Crystal & Space group & Case & Theory & Remark & Result \\
\hline
amorphous Ga-Zn mixed oxide with a molar Ga-to-Zn ratio of 2:1 & - & Ga atom (neighbours O at 1.81, 1.82, 1.84 and 1.86 Å; nearest metal Ga at 3.12 Å), sample 8, generated by quenching, no defect introduced & r2SCAN ΔSCF & not checked against measurements; a learned potential made the glass & gallium 2p core-level binding energy minus its mean value in the film without defects 0.00 eV \\
alpha-quartz SiO$_{2}$ & P3$_{2}$21, #154 & complex formed by Hf substituting for Si and an O self-interstitial, most stable configuration of each charge state & HSE06 & the supercell may bias an open shell's anisotropy; not checked against measurements & ε(0/-1) − E$_{VBM}$ at ΔV/V = -1.5% (hydrostatic) 3.540 eV; ε(0/-1) − E$_{VBM}$ at ΔV/V = +1.5% (hydrostatic) 3.522 eV; Fermi level above E$_{V}$ at which the stable charge state changes between 0 and -1, with -2% biaxial strain in the (001) plane 3.588 eV; Fermi level above E$_{V}$ at which the stable charge state changes between 0 and -1, with +2% biaxial strain in the (001) plane 3.470 eV; Fermi level above E$_{V}$ at which the stable charge state changes between 0 and -1, for the lowest-energy defect orientation at -1% strain under uniaxial stress along [100] 3.526 eV; Fermi level above E$_{V}$ at which the stable charge state changes between 0 and -1, for the lowest-energy defect orientation at +1% strain under uniaxial stress along [100] 3.499 eV \\
anatase TiO2 with 1 Nd for Ti and 1 F for O in 16 formula units & - & lowest arrangement found, stress-free, space group P1, the ideal anatase cell's axes a ≤ b & PBEsol on r2SCAN+rVV10 geometries & not checked against measurements & average BEC of Ti along a 6.25 e; average Z*$_{bb}$(Ti) 6.35 e; mean Born effective charge Z*$_{cc}$ of Ti 5.57 e; average BEC of Nd along a 3.77 e; average Z*$_{bb}$(Nd) 4.72 e; mean Born effective charge Z*$_{cc}$ of Nd 4.42 e \\
reaction TaI5(g) → TaI5(s) & - & - & optB88-vdW//rev-vdW-DF2 & this method missed its lab check, putting depositions too far uphill & electronic energy of reaction -1.54 eV; reaction Gibbs energy at 200 °C with all gaseous species at partial pressures of 1 bar -0.59 eV; reaction Gibbs energy at 300 °C with all gaseous species at partial pressures of 1 bar -0.40 eV; reaction Gibbs energy at 400 °C with all gaseous species at partial pressures of 1 bar -0.22 eV \\
amorphous oxide with a metal composition of In:Ga:Zn = 10:1:1 & - & In atom (with a share of the trapped electrons; neighbours O at 2.20, 2.29, 2.30, 2.37 and 2.38 Å; nearest metal Ga at 2.80 Å; 2.0 Å from the defect) at an O vacancy with one H 3.3 Å away (charge -1; as H on metal; the missing O was bonded to 2 Ga and 1 Zn; the metals nearest to the vacant site are Ga at 1.6 Å, In at 2.0 Å, Ga at 2.2 Å, Zn at 3.3 Å and In at 3.7 Å) & LAK ΔSCF on r2SCAN geometries & not checked against measurements; a learned potential made the glass; it may ionize in a larger cell; metals trap two of the electrons, and in HSE06 such forms are almost never as stable as charge +1; includes a lasting rearrangement of the glass; without the cell's charged background, about 0.2 eV higher per unit of positive charge & indium 3d core-level binding energy minus its mean value in the film without defects -0.19 eV \\
4L GaSe (AbbA BccB CbbC AccA stacking) & - & site letters run upward through the stack, cations lowercase and anions uppercase & r2SCAN+rVV10 & not checked against measurements & interlayer binding energy per interface 15.02 meV/Å^2; electrostatic potential of the top vacuum region relative to the bottom one 0.0 mV; 2D sheet polarization normal to the plane (positive toward the top) 0.000 pC/m \\
pristine platinum (111) substrate & - & O atom (in C5O5W; bonded to C; O-C 1.16 Å; one of 4 alike) of the adsorbed product of the step W(CO)6 → W(CO)5* + CO*, θ = 0.94 nm⁻² & PBEsol ΔSCF on r2SCAN+rVV10 geometries & its lab check passed, but had no case like this; the program warned about the relaxation's electronic state; the product may have lower forms & O 1s core-level binding energy (CLBE, Fermi-level reference, aligned to one measured peak) 531.03 eV \\
interstitial H near the interface of pseudomorphic Ge on Si(001) & - & 5.8 Å deep in the Ge from interface 1, bonds to 2 Ge at charge +1 vs. 1 Ge at charge -1 & TASK & one site in one model; shallow levels aren't counted & Fermi-level-independent charge state within the band gap of Ge -1 e \\
the reaction Al(CH3)2Br* → Al(CH3)Br* + CH3* on Al-terminated D023-ZrAl3(110) & - & - & r2SCAN+rVV10//rev-vdW-DF2 & this method puts whole depositions too far uphill & reaction energy E$_{rxn}$, non-interacting separate adsorbates 0.03 eV \\
AlP (F-43m) with a substitutional zinc concentration of 1.5×10²¹ cm⁻³ (6.25% of the aluminum sublattice) & - & periodically doped with neutral impurities, r2SCAN cell parameters from before doping, excluding SOC & TASK on r2SCAN geometries & the same calculation in HSE06 missed its lab check & optical effective mass of the valence-band holes 0.655 mₑ; Drude plasma frequency 1.79 eV \\
NaCl-type AlN with 16.7% Ca and 16.7% Sn substitution on the cation sublattice & - & σ = 0, single SQS configuration, Al$_{32}$Ca$_{8}$Sn$_{8}$N$_{48}$ & LDA & the same calculation in r2SCAN+rVV10 missed its lab check & total energy relative to the wurtzite structure 243.5 meV per formula unit \\
a shorted capacitor of polar (Pca21) Hf0.5Zr0.5O2 (111) between Ru(0001) electrodes & - & 6 cation planes thick, ordered alloy, hcp Ru strained to fit the film, abrupt single-domain model, polarization counted from cubic fluorite, with Nb in place of the metal of the electrode's first plane at its top interface & r2SCAN+rVV10 & not checked against measurements; such voltages were far off in lab checks, mostly with the wrong sign & built-in bias from the top-minus-bottom electron barrier difference at zero electric displacement -0.72 V \\
amorphous oxide with a metal composition of In:Ga:Zn = 3:2:1 & - & O atom (bonded to 2 In, 1 Ga and 1 Zn; to 2 In and 1 Ga without the defect; 3.45 Å from the defect) at an O vacancy holding two H (charge 0; as two H on metals; the missing O was bonded to 2 In, 1 Ga and 1 Zn; nearest metals Zn at 1.7 Å, Ga at 2.0 Å, In at 2.8 Å, In at 2.8 Å and In at 3.2 Å) & r²SCAN & such values missed their lab check; a learned potential made the glass; includes a lasting rearrangement of the glass & ¹⁷O quadrupole coupling constant (C_Q) 3.00 MHz; electric field gradient asymmetry parameter 0.81 \\
Si$_{40}$O$_{70}$ model of amorphous SiOₓ with x = 1.75 & - & reaction Si-Si + HCl → Si-Cl + H-Si of one molecule with one Si-Si bond, at one 2.35 Å bond picked for a low transition state, with the attacked Si bonded to 3 O and 1 Si, and the leaving Si to 3 O and 1 Si at angles of 102°, 103° and 132° to the bond, at the transition state & r2SCAN+rVV10 & the glass is a bond-switching model; the highest of 2 saddles & Bader atomic charge Q of the attacked silicon centre 2.98 e; partial charge (Bader) on the leaving Si 3.10 e; net Bader charge on the reacting molecule's Cl -0.60 e; Bader charge of the transferred hydrogen -0.65 e \\
AlRu & Pm$\bar{3}$m, #221 & vacancy-assisted Rh migration, replacing ruthenium, with a ruthenium-site vacancy as its partner & r²SCAN & not checked against measurements; activation energies built on it missed their lab check & 3D migration barrier 2.18 eV; peak energy of the highest impurity–vacancy exchange step, measured from the most strongly bound impurity–vacancy pair 2.12 eV \\
alpha-Al$_{2}$O$_{3}$ & R$\bar{3}$c, #167 & complex formed by Ca substituting for Al and an O vacancy defect, charge 0, spin 1/2, about C1 symmetry, nucleus: Al with 5 O at 1.76 to 1.98 Å, 3.79 Å from the atom with the most spin & r2SCAN on HSE06 geometries & the isotropic part lacks core polarization & ²⁷Al Fermi contact coupling A$_{iso}$ 31.4 MHz; b(²⁷Al) = (A$_{∥}$ − A$_{iso}$)/2 5.01 MHz \\